Computed values

Q: What does HSE06 give for Sc2Zr2Se3S3 (space group Pm)?
A: The computed electronic band gap is 0.00 eV.

Q: What does HSE06 give for Al3SbAs2 (space group P-3m1) (P-3m1 order with 17% unlike pairs)?
A: The computed electronic band gap is 0.00 eV.